Computed values

orthorhombic MgGeN2 by AMSET without the carriers' screening of phonons (r2SCAN's bands fitted to HSE06's, with spin-orbit coupling) → relative contribution of polar optical phonons to electron scattering in the pure crystal at room temperature 62 %, AMSET n-type PF_best/PF_worst at room temperature and the optimal doping for the best axis 1.1, AMSET-calculated best-axis power factor (PF) at room temperature, maximized over electron concentration 4.6 μW/(cm K²), electron conductivity σ_n at room temperature (10¹⁹ electrons/cm³, AMSET) 240 S/cm, electron mobility at n = 10¹⁹ cm⁻³ and 300 K (AMSET) 150 cm²/(V s)
monoclinic La2PbTe4 [C2/m, #12] by AMSET without the carriers' screening of phonons (r2SCAN's bands fitted to HSE06's, with spin-orbit coupling) → relative contribution of polar optical phonons to electron scattering in the pure crystal at room temperature 98 %, AMSET n-type PF_best/PF_worst at room temperature and the optimal doping for the best axis 333.4, AMSET-calculated best-axis power factor (PF) at room temperature, maximized over electron concentration 7.0 μW/(cm K²), electron conductivity σ_n at room temperature (10¹⁹ electrons/cm³, AMSET) 45 S/cm, electron mobility at n = 10¹⁹ cm⁻³ and 300 K (AMSET) 28 cm²/(V s)